MgYSiGe2 (P3m1), on the lattice of MgYGaGe2
functional: r2SCAN+SOC
density of states N(E) averaged over approximately E_F ± 0.2 eV: 0.438 states/eV per atom